r²SCAN+rVV10 predicts that a surface Si atom (bonded to H and 2 Si, and to P of the adsorbate; 1.5 Å below the adsorbate-free surface's top heavy atom) beside reacted PCl3 (split into Cl2P (on Si) and Cl (on Si)) on Si(100)-(2×1), with one OH and one H on each dimer, and every OH on the same side of the row (coverage 0.85 per nm²) (remark: the surface is metastable, as it has a lower form; other products may be lower) has a bonded Si–H distance of 1.50 Å, a length of the shortest silicon–silicon bond of 2.35 Å, a d_max(Si–Si) of 2.36 Å and a surface–adsorbate Si–P bond length of 2.32 Å. r²SCAN+rVV10 gives a Si atom (in C2H8NSi; bonded to 2 H and N, and to O of the surface) of the adsorbed product of the step O-SiH2(NEt2)* → O-SiH2(NHEt)* + CH2=CH2 (earlier: SiH2(NEt2)2 binds at O-H and loses NEt2 as HNEt2) on amorphous SiO2 with 4.1 OH per nm² (coverage 0.69 per nm²) (remark: one small patch, and a learned potential made the glass; the surface is metastable, as it has a lower form; the product may have lower forms) a bonded Si–H distance of 1.48 Å, a bonded Si–N distance of 1.75 Å, a Si(adsorbate)-O(surface) bond distance of 1.63 Å and a vertical distance above the highest heavy atom of the adsorbate-free surface of 0.4 Å. r²SCAN+rVV10 gives a surface Si atom (bonded to H, Si and Ge, and to Cl of the adsorbate; 0.1 Å below the adsorbate-free surface's top heavy atom) beside reacted GaCl3 (inserted into a surface Ge-Si bond) on H-terminated Si0.5Ge0.5(100)-(2×1) (one H per dimer atom) (surface concentration Γ = 0.82 nm⁻²) (remark: one random arrangement of the alloy; other products may be lower) a bonded Si–H distance of 1.49 Å, a d_Si-Si of 2.35 Å, a bonded Si–Ge distance of 2.39 Å and a surface–adsorbate Si–Cl bond length of 2.13 Å. r²SCAN+rVV10 predicts that a Si atom (in H2ISi; bonded to 2 H and I, and to O of the surface) of reacted SiH2I2 (split into H2ISi (on O) and I (on In)) on bare bixbyite In2O3(111) (coverage 0.56 per nm²) (remark: other products may be lower) has a bonded Si–H distance of 1.47 Å, a bonded Si–I distance of 2.54 Å, a Si(adsorbate)-O(surface) bond distance of 1.62 Å and a vertical distance above the highest heavy atom of the adsorbate-free surface of 1.7 Å. r²SCAN+rVV10 predicts that a Si atom (in SiH; bonded to H, and to 3 Pd of the surface) of reacted SiH4 (split into SiH (on Pd) and 3 × H (on Pd)) on clean Pd(111) (surface concentration Γ = 0.95 nm⁻²) (remark: other products may be lower) has a bonded Si–H distance of 1.49 Å, a shortest Si–Pd bond length to the surface of 2.22 Å, a longest Si–Pd bond length to the surface of 2.28 Å and a vertical distance above the highest heavy atom of the adsorbate-free surface of 1.6 Å. r²SCAN+rVV10 gives a Si atom (in C4H13N2Si; bonded to H and 2 N, and to Ti of the surface) of the adsorbed product of the step SiH(NMe2)3 → SiH(NMe2)2* + NMe2* on bare TiN(100) surface (surface concentration Γ = 0.86 nm⁻²) (remark: the program warned about the relaxation's electronic state; the product may have lower forms) a bonded Si–H distance of 1.51 Å, a shortest Si–N bond of 1.74 Å, a maximum Si–N bond length of 1.90 Å, a Si(adsorbate)-Ti(surface) bond distance of 2.61 Å and a vertical distance above the highest heavy atom of the adsorbate-free surface of 2.4 Å.